formula; space group; system; method; mean width of the phonons, as a share of their frequency, in r2SCAN+U at 300 K [%]; share of the lattice thermal conductivity that is tunnelling between modes in r2SCAN+U at 300 K [%]
Gd3CuO6; P-1; temperature: 300; Boltzmann equation in r²SCAN+U; 2.8; 13.85